YCu2Ag3 (P6/mmm) by DFT-r2SCAN → ω_max(Γ) without LO-TO splitting 245 cm-1, wavenumber of the softest optical phonon 20 cm-1, frequency of Y vibrating in phase with its periodic images 76 cm-1
TiO(SeO4) (P212121) by r2SCAN+rVV10 → ω_max(Γ) without LO-TO splitting 1026 cm-1, position of the strongest Raman peak between 700 and 1400 cm⁻¹ 951 cm-1, absolute Raman efficiency of the dominant line in the 700–1400 cm⁻¹ window 314.7 10⁻⁹ per cm and steradian, total Raman efficiency S_tot in the 700–1400 cm⁻¹ window without LO lines 1273.7 10⁻⁹ per cm and steradian, fraction of the full spectrum's integrated Raman intensity due to the strongest line from 700 to 1400 cm⁻¹ 11 %
RhPdH2 (R-3m) by DFT-r2SCAN → ω_max(Γ) without LO-TO splitting 725 cm-1, wavenumber of the softest optical phonon 63 cm-1, frequency of H vibrating in phase with its periodic images 552 cm-1
Cs2AgGaF6 (P-3m1) by r2SCAN+rVV10 → ω_max(Γ) without LO-TO splitting 563 cm-1, absolute Raman efficiency of the dominant line at wavenumbers greater than 50 cm⁻¹ 13.9 10⁻⁹ per cm and steradian, differential Raman cross-section per unit volume summed over all non-LO lines above 50 cm⁻¹ 45.1 10⁻⁹ per cm and steradian, integrated intensity of the strongest Raman mode normalized to the total spectral area 31 %